CaHfIr (P4/nmm) by HSE06 hybrid DFT -> calculated band gap 0.0 eV
BaCuSF(100) (P4/nmm, tetragonal), 12.1 Å film by DFT (PBEsol) -> calculated band gap 1.7 eV; vs experimental value: BaCuSF (P4/nmm): band gap = 3.2 eV (298 K, bulk sample, undoped)
Y₄PdZn₂Al, (101̄0)-cut slab, about 7 Å thick ({211} on the underlying cubic axes), with Ga for the outermost Al by r2SCAN meta-GGA -> calculated band gap 0.0 eV
LaYTaNbO₈ (C2, monoclinic) by HSE06 hybrid DFT -> calculated band gap 5.3 eV
ScTi₂Zn₆(101̄0) (P6/mmm, hexagonal), 12.7 Å film by HSE06 hybrid DFT -> calculated band gap 0.0 eV
Au₃Cu₂ (C2/m, monoclinic) by r2SCAN meta-GGA -> calculated band gap 0.0 eV
Cs₂LiAgCl₄ (P4mm, tetragonal) by M11 -> calculated band gap 9.0 eV
MgTe2 (Pnnm), (010) surface, 17.6 Å film by HISS+SOC -> calculated band gap 1.6 eV
Zn4SnSiGe2P8 (Cm) by r2SCAN meta-GGA -> calculated band gap 0.0 eV
MnCu₃Te₄ (P4̄3m, cubic) by PBEsol+SOC -> calculated band gap 0.0 eV
Sc3Ir2Co (Cmmm), (010) surface, 20.1 Å film by DFT (PBEsol) -> calculated band gap 0.0 eV
Ba₃Pb₅ (Cmcm, orthorhombic) by HSE06 hybrid DFT -> calculated band gap 0.0 eV
Mn₃Ni₂(110) (P4/mmm, tetragonal), 7.8 Å film by HSE06 hybrid DFT -> calculated band gap 0.0 eV
YScAs(101) (P4/nmm, tetragonal), 14.4 Å film by HSE06 hybrid DFT -> calculated band gap 0.0 eV
TiAl₂(100) (Pmmn, orthorhombic), 7.7 Å film by WC -> calculated band gap 0.0 eV
KLi2As (Pmmn) by PBE0-1/3 -> calculated band gap 2.5 eV